First-principles data

r²SCAN on HSE06 geometries gives a defect pair of Ge substituting for Zr and C substituting for O (Ge_{Zr}–C_{O}) in baddeleyite (ZrO2) (charge -1, spin 1/2, on the O site with 4 Zr at a mean 2.21 Å, about C1 symmetry, nucleus: Zr with 6 O at 2.07 to 2.29 Å and 1 C at 2.50 Å, 2.5 Å from the atom with the most spin) (remark: this charge is never the stable one; the isotropic part lacks core polarization; in a test radical the isotropic part was over 25% off the all-electron value) an axial hyperfine parameter b of ⁹¹Zr (defined by A∥ = a + 2b) of -1.81 MHz.

HSE06 predicts that a defect pair of an O vacancy and Mg substituting for Hf (V_{O}–Mg_{Hf}) in ordered Hf0.5Zr0.5O2 (space group No. 7) (polar orthorhombic phase, Hf and Zr in alternate (001) planes, charge -1, spin 1/2, on the O site with 2 Hf and 1 Zr at a mean 2.11 Å, about C1 symmetry, nucleus: Zr with 7 O at 2.04 to 2.28 Å, 3.54 Å from the atom with the most spin) (remark: the isotropic part lacks core polarization) has an axial hyperfine parameter b of ⁹¹Zr (defined by A∥ = a + 2b) of -0.61 MHz.